DFT results

| Formula | Space group | Theory | Result |
|---|---|---|---|
| Ga2RuU | Cmcm, No. 63 | r2SCAN | largest atomic magnetic moment 1.75 μB; spontaneous magnetization 0.35 T; abs((N_↑ − N_↓)/(N_↑ + N_↓)) at E_F 15 %; magnetic energy difference ΔE = E_other − E_FM (lowest-energy other order) 19 meV per magnetic atom |
| B19 PtMo | - | r2SCAN | electrical resistivity of a square nanowire 8 nm wide at 300 K (r2SCAN) 17.5 micro-ohm cm |